[Co(SO₄)(H₂O)₅] (solvent: water), octahedral, quartet, ligand bound by 1 sulfuryl O; ligand, in any protonation state: sulfate
functional: B3LYP-D4/C-PCM with no outer waters
bond length from Co to the ligand's sulfuryl O: 2.071 Å
shortest bond length from Co to water: 2.129 Å
longest bond length from Co to water: 2.142 Å